We ran r2SCAN+rVV10 on Sb/1H-MoSe2 monolayer with one upper-face Se monovacancy (one Sb atom, no substrate) (where it lands from above) (remark: this method missed its lab check) and found that its height above the sheet's mid-plane is 2.01 Å.

We ran B2GP-PLYP-D3(BJ)//ωB97X-D3(BJ) on gaseous Mo(CO)(N2)⁻ (quartet, anion of: carbonyl(dinitrogen)molybdenum) (remark: a ground state's spin is unsure) and found that its electronic energy of the sextet relative to the quartet is 0.17 eV.

We ran B2GP-PLYP-D3(BJ)//ωB97X-D3(BJ) on dissociative ionization of gaseous PtCl by electron impact to form Pt⁺ + Cl + 2 e⁻ (remark: not checked against measurements) and found that its thermochemical threshold energy at 0 K is 12.17 eV.

We ran r2SCAN+rVV10 on tetrakis(dimethylamido)hafnium adsorbed on a full inhibitor layer of bis(dimethylamino)dimethylsilane (bound by SiMe2(NMe2)2 → SiC6H17N2* + ½ H2; 0.7 per nm²) on bare (0001) face of cobalt (1.47 nm² cell) (remark: the inhibitors move aside, over an unknown barrier) and found that its shortest distance from the molecule's Hf to the surface's Co is 2.84 Å, its shortest distance from the molecule's N to the surface's Co is 2.00 Å, its height of the precursor's Hf above the undisturbed layer's top heavy atom is -1.9 Å and its net Bader charge of the adsorbed molecule is 0.04 e.

We ran r2SCAN on an O atom (bonded to 1 Ga and 2 Zn at 1.81 to 1.92 Å) in amorphous InGaZnO4 of low density (4.75 g/cm³) (defect-free, quenched sample 8) (remark: such values missed their lab check; a learned potential made the glass) and found that its quadrupole coupling C_Q of ¹⁷O is 3.72 MHz and its field-gradient asymmetry η is 0.28.

When a cluster of 5 Cu atoms on a single layer of 1T-SnS2 (lowest heaped or upright form) is calculated with r2SCAN+rVV10, the shortest Cu-Cu distance within the cluster is 2.32 Å, the shortest distance to a surface S atom is 2.23 Å, the net Bader charge on the cluster is 1.58 e, the net Hirshfeld spin moment on the cluster is 0.0 μB and the adhesion energy against the free cluster frozen in this shape (positive if bound) is 6.95 eV.

When the gas-phase negative-ion formation process GeI + e⁻ → I + Ge⁻ is calculated with CCSD(T)//ωB97X-D3(BJ) (remark: not checked against measurements), the thermochemical threshold energy at 0 K is 1.50 eV.

We ran transition-state theory on r2SCAN+rVV10 on the reaction O-H* + O-Hf(NEtMe)3* → (O)2Hf(NEtMe)2* + HNEtMe (later ligand exchange; following O-H* + Hf(NEtMe)4 → O-Hf(NEtMe)3* + HNEtMe; the grafted Hf is bonded to one O and one OH of the surface) on hydroxylated hexagonal La2O3(0001) at a coverage of 10.0 OH per nm² (1.20 nm² cell) (remark: this method missed its lab check on barriers) and found that its log10 of the rate constant of crossing the barrier in s⁻¹ (100 °C) is 10.8, its log10 of the rate constant of crossing the barrier in s⁻¹ (200 °C) is 11.2, its log10 of the rate constant of crossing the barrier in s⁻¹ (300 °C) is 11.5 and its log10 of the rate constant of crossing the barrier in s⁻¹ (400 °C) is 11.7.

When the band of the O-H stretch of weakly hydrogen-bonded OH bonded to two Al (the higher in wavenumber of 2 such; 2 modes per cell) at the reacting site after the step O-H* + MoOCl4 → O-MoOCl3* + HCl on hydroxylated α-Al2O3(0001) surface with 15.3 bridging OH groups per nm² (1.4 nm² cell) is calculated with rev-vdW-DF2 (remark: not checked against measurements; the product may have lower forms), the infrared intensity (per cell, field normal to the surface) is 130 km/mol.

We ran rev-vdW-DF2 on the reaction SiClI* → SiI* + Cl* on Si-terminated PtSi(011) (axes b < a < c) (remark: not checked against measurements) and found that its reaction energy (each species adsorbed separately) is -0.51 eV.

We ran RPBE//rev-vdW-DF2 on the reaction HCOOH* → COOH* + H* on Mo(111) (remark: not checked against measurements) and found that its reaction energy (each species adsorbed separately) is -0.36 eV.

We ran PBEsol on the silicon vacancy on the niobium/silicon-terminated (11-20) face of C40-type NbSi2 (ideal cut, lowest-energy termination) (remark: not checked against measurements; its lowest form is Si vacancy plus Si on Nb's site plus Nb on Si's site; this ideal face wouldn't be stable in equilibrium) and found that its effective formation energy (against the bulk, stoichiometric crystal at 300 °C) is 1.39 eV.

When an O atom (bonded to 2 Si at 1.61 Å with an angle of 142°; 5.8 Å into the amorphous SiO2 from the interface) in a stack of SiO2/Si(001) under 1.5% biaxial compressive strain is calculated with PBEsol ΔSCF on HSE06 geometries (remark: atoms' shifts narrowly missed their lab check; one small model of the interface), the core-level O 1s binding-energy shift (relative to the mean line inside the amorphous SiO2) is -0.05 eV, the initial-state part of the O 1s shift (relative to the mean line inside the amorphous SiO2) is -0.05 eV and the final-state (screening) part of the O 1s shift (relative to the mean line inside the amorphous SiO2) is 0.00 eV.

When S in-diffusion at Al-terminated RuAl(100) (1.4 S atoms/nm², from its most stable site on the surface to that up to 2.15 Å deep) is calculated with rev-vdW-DF2 + harmonic transition-state theory (remark: not checked against measurements; the saddle leads to a state with a displaced host atom), the log10 of the rate constant in s⁻¹ (200 °C) is -40.4, the log10 of the rate constant in s⁻¹ (300 °C) is -31.3 and the log10 of the rate constant in s⁻¹ (400 °C) is -25.0.

We ran LDA on HfO2 with the monoclinic P21/c structure, Sr acceptors on 3.12% of the cation sublattice, O-site vacancies (1.56%) providing charge compensation (clamped to the polar phase's (111) plane at +1% biaxial strain, in its own lowest orientation, one quasi-random Hf31SrO63 cell) (remark: not checked against measurements) and found that its mean static permittivity (at fixed strain) is 18.4, its static permittivity normal to the film (at fixed strain, with its long axis at about 55° to the film's normal, its twofold axis at about 55° to the film's normal and the normal within its obtuse angle) is 19.9, its mean optical permittivity is 5.11, its lowest principal static permittivity (at fixed strain) is 16.1, its middle principal static permittivity (at fixed strain) is 18.9 and its highest principal static permittivity (at fixed strain) is 20.2.

When zinc blende AlN with Y on 25% of the cation sites (stress-free, one quasi-random Al36Y12N48 cell) is calculated with r2SCAN+rVV10 (remark: not checked against measurements), the lattice constant a is 4.580 Å.

We ran PBEsol (partly with r2SCAN force constants) + T-matrix and Boltzmann transport on gallium-site tin in α-gallium oxide (charge +1, no free-carrier scattering, 1e20 defects/cm³, averaged over directions) (remark: the same calculation in r2SCAN missed its lab check on dopants that give free carriers; the defect's scattering is probably a little low) and found that its lattice thermal conductivity at 300 K (with only the defect's force-constant change) is 14.9 W/(m K).

We ran HSE06 on substitutional Sb on the Ge site in a freestanding puckered GeSe monolayer (remark: a lower bound, as the guest's own compounds aren't counted; not checked against measurements) and found that its formation energy when neutral (Ge-rich, with Sb from solid Sb) is 0.98 eV and its formation energy when neutral (Se-rich, with Sb from solid Sb) is 0.62 eV.

We ran PBEsol on r2SCAN+rVV10 geometries on a ferroelectric Pca2_1 Hf0.5Zr0.5O2(001) film sandwiched between W(110) electrodes under short-circuit conditions (8 cation planes thick, ordered alloy, bcc W strained to fit the film, abrupt single-domain model, polarization counted from cubic fluorite, with 1/2 F added for each outermost cation at its top interface, at the bottom electrode) (remark: the same calculation in r2SCAN+rVV10 missed its lab check; includes any change in the interface's bonding) and found that its change in the electron barrier on polarization switching (pointing away from the electrode minus toward it) is -0.17 eV.

We ran r2SCAN+rVV10 on a slab model of the orthorhombic Pca21 ZrO2 (001) surface (free-standing, 8 cation layers) (polar axis c, bare, faces named by its polarization as cut) (remark: not checked against measurements; the film left that phase as it relaxed, and what it became depends on the search) and found that its excess stress per face along the cell's 5.06 Å edge (positive if tensile) is -0.87 N/m, its excess stress per face perpendicular to the cell's 5.06 Å edge (positive if tensile) is 7.41 N/m and its magnitude of the shear excess stress per face along the cell's 5.06 Å edge is 4.76 N/m.

We ran PBEsol ΔSCF on r2SCAN+rVV10 geometries on a surface Cu atom (bonded to 9 Cu, and to Sn of the adsorbate; 0.1 Å below the adsorbate-free surface's top heavy atom) beside reacted SnBr4 (split into Br2Sn (on Cu) and 2 × Br (on Cu)) on adsorbate-free Cu (111) facet (coverage 1.14 per nm²) (remark: its lab check passed, but had no case like this; other products may be lower) and found that its core-level Cu 2p3/2 binding energy (from the Fermi level, calibrated to one measured line) is 933.01 eV and its core-level Cu 2p3/2 binding-energy shift (relative to the substrate's own line) is 0.20 eV.

When wurtzite AlN containing 50 at.% gallium relative to total cations (stress-free, one quasi-random Al24Ga24N48 cell) is calculated with HSE06, the longitudinal sound speed along c at open circuit is 9.33 km/s.

When polar orthorhombic (Pca2_1) ZrO2, Gd on 12.5% of cation sites, Si on 6.25% of cation sites, compensating O vacancies on 3.12% of O sites (stress-free, one quasi-random Zr26Gd4Si2O62 cell, uniform polarization reversal with oxygen crossing the cation planes, through Pbcm) is calculated with LDA (remark: not checked against measurements; the polar phase is strongly distorted), the switching barrier is 169.9 meV per formula unit, the energy of the reversed state relative to the start, with the dopants left in place is 22.3 meV per formula unit and the spontaneous polarization (half the charge switched along c) is 77.6 μC/cm².

We ran RPBE//rev-vdW-DF2 on Ti(CH3CH(CH3)O)4 adsorbed on Al-terminated γ-TiAl(110) (remark: the same calculation in rev-vdW-DF2 missed its lab check) and found that its adsorption energy (negative if bound) is -0.54 eV and its formation energy (against Ti(s), CH4(g), H2O(g) and H2(g)) is 6.23 eV.